Computed values

Compound, Symmetry, Case, Functional, Remark, Isotropic ²⁹Si hyperfine parameter A_iso [MHz], Anisotropic part b of the silicon-29 hyperfine interaction (where A∥ = a + 2b) [MHz]
4H-SiC, P63mc, "Re on Si's site, 4H polytype, charge +2, spin 1/2, on the quasi-cubic site of Si, about C1 symmetry, nucleus: Si with 4 C at 1.86 to 1.92 Å, 3.15 Å from the atom with the most spin, mean of 2 alike", PBEsol on HSE06 geometries, the isotropic part lacks core polarization, -25.6, -2.69
zinc-blende SiGe, -, "Si-site Nb, an ordered alloy, charge -1, spin 1, about Td symmetry, nucleus: Si with 4 Ge at 2.39 to 2.40 Å, 7.87 Å from the atom with the most spin, mean of 12 alike", PBEsol on HSE06 geometries, the isotropic part lacks core polarization, -1.86, 0.09
diamond cubic Si, Fd-3m, "S on Si's site next to Zn on Si's site, charge +1, spin 1/2, about Cs symmetry, nucleus: Si with 3 Si at 2.33 to 2.35 Å and 1 Zn at 2.34 Å, 3.97 Å from the atom with the most spin", HSE06, "probably depends on the cell's size; rough, as it's sensitive to the k-mesh; the isotropic part lacks core polarization", 11.4, -1.25
alpha-quartz SiO2, P3221, "Hf on Si's site next to interstitial Cu, charge +2, spin 1/2, about C1 symmetry, nucleus: Si with 4 O at 1.57 to 1.68 Å, 2.77 Å from the atom with the most spin", r2SCAN on HSE06 geometries, the isotropic part lacks core polarization, 4.42, -0.46
sinoite (Si2N2O), -, "N–B defect pair (N_O–B_Si), charge -1, spin 1/2, about C1 symmetry, nucleus: Si with 1 O at 1.63 Å and 3 N at 1.70 to 1.75 Å, 3.93 Å from the atom with the most spin", PBEsol on HSE06 geometries, the isotropic part lacks core polarization, -8.48, -1.03
β-Si3N4, P63/m, "Ag on Si's site, charge +1, spin 2, about Cs symmetry, nucleus: Si with 4 N at 1.71 to 1.74 Å, 4.14 Å from the atom with the most spin, mean of 2 alike", HSE06, the ground state is unsure; the isotropic part lacks core polarization, 5.27, -0.29
theta-Al2O3, -, "Si–Hf defect pair (Si_Al–Hf_Al), charge -1, spin 1/2, on the Al site with 4 O at a mean 1.77 Å and the Al site with 6 O at a mean 1.93 Å, about Cs symmetry, nucleus: Si with 4 O at 1.68 to 2.11 Å, part of the defect, 2.63 Å from the atom with the most spin", DD-PBE0 on HSE06 geometries, the isotropic part lacks core polarization, -13.8, -0.98
m-HfO2, -, "Si–Si defect pair (Si_Hf–Si_Hf), charge +1, spin 1/2, about C1 symmetry, nucleus: Si with 5 O at 1.70 to 1.89 Å, part of the defect, 1.75 Å from the atom with the most spin", PBEsol on HSE06 geometries, the isotropic part lacks core polarization, 15.5, -0.61
HfSiO4, I41/amd, "F on O's site next to P on Si's site, charge -1, spin 1/2, about C1 symmetry, nucleus: Si with 4 O at 1.66 to 1.74 Å and 1 P at 2.45 Å, 2.45 Å from the atom with the most spin", PBEsol on HSE06 geometries, this charge is never the stable one; the isotropic part lacks core polarization, -38.2, -4.15
cubic Y2O3, Ia-3, "Si on Y's site next to a vacancy of O, charge 0, spin 1/2, on the Y site with 6 O at a mean 2.28 Å, about C1 symmetry, nucleus: Si with 2 O at 1.68 to 1.69 Å, part of the defect and with the most spin", HSE06, this charge is never the stable one; the isotropic part lacks core polarization, 29.1, -47.2
hafnium zirconium oxide (HfZrO4), "Pc, no. 7", "Si–Al defect pair (Si_Hf–Al_Hf), polar orthorhombic phase, Hf and Zr in alternate (001) planes, charge 0, spin 1/2, about C1 symmetry, nucleus: Si with 4 O at 1.67 to 1.70 Å, part of the defect, 2.86 Å from the atom with the most spin", PBEsol on HSE06 geometries, "a lower, rearranged state exists; the isotropic part lacks core polarization", 1.72, -0.40
zircon (ZrSiO4), -, "F–Al defect pair (F_O–Al_Si), charge -1, spin 1/2, about Cs symmetry, nucleus: Si with 4 O at 1.61 to 1.63 Å, 3.67 Å from the atom with the most spin, mean of 2 alike", HSE06, the isotropic part lacks core polarization, -0.14, -0.60